compound & symmetry & system & functional & remark & result & observed \\
\hline
GeSi5 & C2/m & - & PET-OMAD-S (machine-learned potential) & - & Debye temperature derived from elastic moduli 496.1 K & - \\
Sn$_{2}$ZnMgO$_{6}$ & R3, No. 146 & neutral native Sn interstitial, 40-atom cell, chemical potentials of the pure elements & GGA-PBEsol & doubtful: it includes the strain energy of another functional's geometry & defect formation enthalpy ΔH$_{f}$ 5.47 eV & - \\
TiO2-II & Pbcn & (100) surface, 4.5 Å film & GGA-PBEsol & - & valence band maximum below the vacuum level 7.89 eV & TiO2 (phase not stated): ionisation energy 7.3 eV \\
YTiSi & P4/nmm & (100) surface, 10.1 Å film & r²SCAN & doubtful: it includes the strain energy of another functional's geometry & γ$_{surf}$ 1.67 J m⁻² & - \\
delta-SnAu & P6$_{3}$/mmc, No. 194 & - & GGA-PBEsol & - & mean density of states in a window of roughly ±0.4 eV centred on E$_{F}$ 0.333 states/eV per atom & - \\
In4Al3GaO12 & R3 & - & MACE-MPA-0 (machine-learned potential) & - & shear modulus (VRH average) 86.21 GPa; Young's modulus (Voigt–Reuss–Hill average) 220.9 GPa; maximum phonon frequency at Γ (simulation cell) 643.5 1/cm; Poisson's ratio (Voigt–Reuss–Hill average) 0.281; polycrystalline longitudinal elastic wave velocity v$_{l}$ 6.774 km s⁻¹; transverse elastic wave velocity in the polycrystal 3.736 km s⁻¹ & - \\
orthorhombic nickel monogermanide & Pnma, No. 62 & (100) slab, t$_{film}$ = 8.0 Å & GGA-PBE & - & WF 4.62 eV & - \\
ZrTi$_{2}$CN$_{2}$ & I4mm, No. 107 & P substituting for N (next to 2 Ti and 4 Zr), sublattice concentration 1/10 & PET-OMat-S (machine-learned potential) & - & energy of substitution 3.99 eV & - \\
WMo3SeTe7 & P3m1 & Sb substituting for Te (site 4 of 7), 14.3% Sb & LDA & doubtful & total spin magnetic moment of the cell 0.000 Bohr magnetons; maximum spin magnetic moment on a single atom 0.000 Bohr magnetons & - \\
Pt$_{2}$SSe$_{2}$Te & P3m1, No. 156 & - & r2SCAN+rVV10 & - & mean density of states in a window of roughly ±0.4 eV centred on E$_{F}$ 0.239 states/eV per atom & - \\
Ti$_{2}$ZrHfO$_{8}$ & I$\bar{4}$m2, No. 119 & neutral vacant O site (site 2 of 2), 36 atoms per supercell & GGA-PBE & - & largest displacement magnitude among host-lattice atoms 0.208 Å & - \\
InNbTiC & P$\bar{6}$m2, No. 187 & - & GGA-PBE & without LO-TO splitting & highest phonon wavenumber at q = 0 (without LO–TO splitting) 622 1/cm & - \\